According to LDA, a neutral Tl monovacancy (V_Tl) in orthorhombic AgTlTe (Pnma) (periodic cell with 24 atoms) has a calculated widest gap near the Fermi level of 0.545 eV and a calculated gap between filled and empty levels of 0.000 eV.
According to MACE-MPA-0 (machine-learned potential), monoclinic HfTiTa2Si8 (Cm) has an energy of formation of -0.47 eV/atom.
According to PBEsol, a tetragonal RhNiAs(100) slab (P4/nmm) (3.6 Å thick layer) has a work function of 4.88 eV.
At the PBE+D3(BJ) level, a two-dimensional (2D) nanosheet of monoclinic NbSnS4 (C2/m) (thickness 1 layer) shows a cleavage energy of 0.41 J/m2.